Calculated properties

Q: What does PBE0-D3(BJ)/SMD//B3LYP-D4 give for Ge-Ge scission by NH2O⁻(aq) (Ge model cluster: Ge(GeH3)3-GeH3) (3 further explicit waters, etchant at 1 mol/L, direct path with no adduct) (remark: this method missed its lab check; ωB97M-V's barriers for Ge and SiGe are far above those from measured etch rates)?
A: The Gibbs free energy of activation ΔG‡ at 25 °C for the greatest climb from the reactants or any previously reached minimum is 134.3 kJ/mol and the log10 of the Eyring rate constant per bond (s⁻¹) at 25 °C and 1 M etchant is -10.7.

Task: estimate the DLPNO-CCSD(T)/CBS//B3LYP-D4 plus ωB97M-V/SMD solvation result for aqueous-phase scission of the silicon–oxygen bond in Si(OH)2F-OSi(OH)3 (a molecular model for SiO2) by HF (1 further explicit water, etchant at 1 mol/L, an alternative to the lowest path found, associative path) (remark: this method missed its lab check).
Answer: Gibbs free energy of activation ΔG‡ at 25 °C for the greatest climb from the reactants or any previously reached minimum 65.8 kJ/mol

Q: What does LC-ωPBE-D3(BJ)/SMD//B3LYP-D4 give for the aqueous cleavage of the Ti-O bond of Ti(OH)F2-OTi(OH)3 (a cluster model of TiO2) by H3PO4 (3 further explicit waters, etchant at 1 mol/L, a second alternative to the lowest path found, a path on which the metal first binds the new group) (remark: this method missed its lab check; the metal has fewer neighbors than in many solids, so may react far more easily than its film; the metal may hold too few waters; ωB97M-V's barriers on metals are below measured ones; forms with a further bridge, which can be much lower, were left out)?
A: The Gibbs free energy of activation ΔG‡ at 25 °C for the greatest climb from the reactants or any previously reached minimum is 65.4 kJ/mol.

Q: What does ωB97M-V/SMD//B3LYP-D4 give for aqueous-phase scission of the indium–nitrogen bond in InF2(H2O)-NHIn(OH)2(H2O) (a molecular model for InN) by HF (3 further explicit waters, etchant at 1 mol/L, a path on which the metal first binds the new group) (remark: this method missed its lab check; the metal has fewer neighbors than in many solids, so may react far more easily than its film; the metal may hold too few waters; ωB97M-V's barriers on metals are below measured ones; forms with a further bridge, which can be much lower, were left out)?
A: The Gibbs free energy of activation ΔG‡ at 25 °C for the greatest climb from the reactants or any previously reached minimum is 76.9 kJ/mol and the log10 of the Eyring rate constant per bond (s⁻¹) at 25 °C and 1 M etchant is -0.7.

Task: estimate the r²SCAN-D4/SMD//B3LYP-D4 result for aqueous HF2⁻ cleaving the Si-Si bond of Si(OH)3-SiH2BH3⁻ (boron-doped Si, cluster model) (3 further explicit waters, etchant at 1 mol/L, associative path) (remark: this method missed its lab check; continuum solvation is poor at so high a charge).
Answer: Gibbs free energy of activation ΔG‡ at 25 °C for the greatest climb from the reactants or any previously reached minimum 114.2 kJ/mol and log10 of the Eyring rate constant per bond (s⁻¹) at 25 °C and 1 M etchant -7.2

Q: What does ωB97M-V/C-PCM//B3LYP-D4 give for the Si–Si cleavage step in silicon wet etching by aqueous HF2⁻ with NH4⁺ (cluster model SiH2(OH)-SiH3) (3 further explicit waters, etchant at 1 mol/L, its parts already together, a second alternative to the lowest path found, associative path) (remark: this method missed its lab check)?
A: The Gibbs free energy of activation ΔG‡ at 25 °C for the greatest climb from the reactants or any previously reached minimum is 78.9 kJ/mol.

Q: What does DLPNO-CCSD(T)/CBS//B3LYP-D4 plus ωB97M-V/SMD solvation give for the aqueous cleavage of the Si-N bond of SiH(OH)2-NHSiH3 (a cluster model of silicon nitride) by HO2⁻ (keeping its O-O bond) (3 further explicit waters, etchant at 1 mol/L, associative path) (remark: this method missed its lab check; ωB97M-V's Si-N barriers are far below those from measured etch rates)?
A: The Gibbs free energy of activation ΔG‡ at 25 °C for the greatest climb from the reactants or any previously reached minimum is 35.2 kJ/mol and the log10 of the Eyring rate constant per bond (s⁻¹) at 25 °C and 1 M etchant is 6.6.

Task: estimate the ωB97M-V/C-PCM//B3LYP-D4 result for NH2O⁻-mediated Ge–Si bond scission in the SiGe model cluster GeH3-SiH3 in water (3 further explicit waters, etchant at 1 mol/L, direct path with no adduct) (remark: this method missed its lab check; ωB97M-V's barriers for Ge and SiGe are far above those from measured etch rates).
Answer: Gibbs free energy of activation ΔG‡ at 25 °C for the greatest climb from the reactants or any previously reached minimum 118.5 kJ/mol and log10 of the Eyring rate constant per bond (s⁻¹) at 25 °C and 1 M etchant -8.0

Task: estimate the r²SCAN-D4/SMD//B3LYP-D4 result for the aqueous cleavage of the Si-Si bond of SiH(SiH3)(OH)-SiH3 (a cluster model of silicon) by NH2O⁻ (3 further explicit waters, etchant at 1 mol/L, associative path) (remark: this method missed its lab check).
Answer: Gibbs free energy of activation ΔG‡ at 25 °C for the greatest climb from the reactants or any previously reached minimum 44.8 kJ/mol and log10 of the Eyring rate constant per bond (s⁻¹) at 25 °C and 1 M etchant 4.9

Task: estimate the DLPNO-CCSD(T)/CBS//B3LYP-D4 plus ωB97M-V/SMD solvation result for the aqueous oxidation of the Si-Si bond of Si(SiH3)(OH)2-SiH3 (a cluster model of silicon) by ClO⁻ (3 further explicit waters, etchant at 1 mol/L, an alternative to the lowest path found, multistep oxidation) (remark: this method missed its lab check; only the oxidant's O transfer was searched, and its Cl transfer may be much faster).
Answer: Gibbs free energy of activation ΔG‡ at 25 °C for the greatest climb from the reactants or any previously reached minimum 40.7 kJ/mol

Task: estimate the PBE0-D3(BJ)/SMD//B3LYP-D4 result for aqueous-phase scission of the zinc–tellurium bond in Zn(OH)(H2O)2-TeH (a molecular model for ZnTe) by HF (3 further explicit waters, etchant at 1 mol/L, a path on which the metal first binds the new group) (remark: this method missed its lab check; a structure keeps a stray imaginary mode; the metal has fewer neighbors than in many solids, so may react far more easily than its film; the metal may hold too few waters; ωB97M-V's barriers on metals are below measured ones).
Answer: Gibbs free energy of activation ΔG‡ at 25 °C for the greatest climb from the reactants or any previously reached minimum 55.3 kJ/mol and log10 of the Eyring rate constant per bond (s⁻¹) at 25 °C and 1 M etchant 3.1

Q: What does LC-ωPBE-D3(BJ)/SMD//B3LYP-D4 give for the oxidation of the Ge–Ge bond in the Ge model cluster Ge(OH)F2-GeH3 by aqueous H2O2 (3 further explicit waters, etchant at 1 mol/L, multistep oxidation) (remark: this method missed its lab check; B3LYP-D4 and ωB97M-V disagree, so the saddle may be misplaced; a lower path may exist; ωB97M-V's barriers for Ge and SiGe are far above those from measured etch rates)?
A: The Gibbs free energy of activation ΔG‡ at 25 °C for the greatest climb from the reactants or any previously reached minimum is 144.2 kJ/mol and the log10 of the Eyring rate constant per bond (s⁻¹) at 25 °C and 1 M etchant is -12.5.